DFT results

DFT-LDA run on Al6In2N4Sb3As (No. 8) (remark: doubtful: it includes the strain energy of another functional's geometry) finished: E_form = -0.55 eV per atom
SOGGA run on Ta3Nb3W4Mo4 (Amm2), Amm2 order with 50% unlike pairs (remark: doubtful: it includes the strain energy of another functional's geometry) finished: E_form = -0.06 eV per atom
r2SCAN meta-GGA run on Rh2TaMg (No. 123) (remark: doubtful: it relaxed to a cell whose proportions differ from the given one's by over 8%) finished: E_form = -0.60 eV per atom
HSE06 hybrid DFT run on Li5AsO5 (C2/m) finished: E_form = -1.90 eV per atom
SevenNet-0 (machine-learned potential) run on Ir3Ag4Cu (P2/m) finished: E_form = 0.40 eV per atom
HSE06 hybrid DFT run on PdNi2Co3FeMn (No. 15) (remark: doubtful: it includes the strain energy of another functional's geometry) finished: E_form = -0.25 eV per atom
DFT (PBEsol) run on ordered Sn0.5Si0.5C7 (No. 160) finished: E_form = 0.61 eV per atom
PET-OMat-S (machine-learned potential) run on PtPdSi2 (Fm-3m) finished: E_form = -0.27 eV per atom
r2SCAN meta-GGA run on Ba2TiPbO6 (P4/mmm) finished: E_form = -2.67 eV per atom
DFT (PBEsol) run on AuIrF6 (No. 148) finished: E_form = -1.18 eV per atom
DFT (PBEsol) run on RuMnV6 (No. 123) finished: E_form = -0.24 eV per atom
rev-vdW-DF2 run on InC4S2F2 (No. 2) finished: E_form = -0.34 eV per atom
rev-vdW-DF2 run on Zr4S6SeTe (P3m1) finished: E_form = -1.56 eV per atom
DFT (PBEsol) run on ordered Ga0.75In0.25As (No. 156) finished: E_form = -0.25 eV per atom
SG4 run on Sr4PSbICl (P1) (remark: doubtful: it includes the strain energy of another functional's geometry) finished: E_form = -1.41 eV per atom
HSE06 hybrid DFT run on SrMnNiGa2 (C2) (remark: doubtful: it includes the strain energy of another functional's geometry) finished: E_form = -0.20 eV per atom
DFT-LDA run on CdPt5Co4 (No. 123) finished: E_form = -0.08 eV per atom
r2SCAN meta-GGA run on BaZn2Si (Cmcm) finished: E_form = -0.25 eV per atom
TM run on AlHg2AgSe2S2 (No. 1) (remark: doubtful: it includes the strain energy of another functional's geometry) finished: E_form = -0.36 eV per atom
DFT (PBEsol) run on GaNi2Ru (No. 123) finished: E_form = -0.13 eV per atom
DFT (PBEsol) run on CoMgPI (No. 25) (remark: doubtful: it relaxed to a cell whose proportions differ from the given one's by over 8%) finished: E_form = -0.17 eV per atom
vdW-DF-cx run on HfNb2Ba3O9 (No. 164) (remark: doubtful: it includes the strain energy of another functional's geometry) finished: E_form = -3.42 eV per atom
DFT (PBEsol) run on HfFeMnGe2 (No. 119) finished: E_form = -0.36 eV per atom
HSE06 hybrid DFT run on ordered Zr0.8Ti0.2Zn (No. 123) (remark: doubtful: it includes the strain energy of another functional's geometry) finished: E_form = -0.26 eV per atom
r2SCAN meta-GGA run on Mg3S2Se (No. 9) finished: E_form = -1.59 eV per atom
OFR2 run on Sb3Se3O (P63/m) (remark: doubtful: it includes the strain energy of another functional's geometry) finished: E_form = -0.40 eV per atom
SOGGA run on AlCuCo (No. 216) finished: E_form = 0.28 eV per atom
PET-OMAD-S (machine-learned potential) run on Ag3Zn4 (No. 139) (remark: doubtful: it relaxed to a cell whose proportions differ from the given one's by over 8%) finished: E_form = -0.07 eV per atom
PBEsol+D3(BJ) run on ordered Sn0.25Si0.75Se2 (No. 5) (remark: doubtful: it includes the strain energy of another functional's geometry) finished: E_form = -0.31 eV per atom
PET-OMat-S (machine-learned potential) run on LuYSi2 (No. 38) finished: E_form = -0.82 eV per atom
r2SCAN meta-GGA run on ordered Ba1.5Sr0.5NiPO6 (No. 115) finished: E_form = -2.24 eV per atom
HSE06 hybrid DFT run on CoAu2MgC (No. 123) finished: E_form = 0.28 eV per atom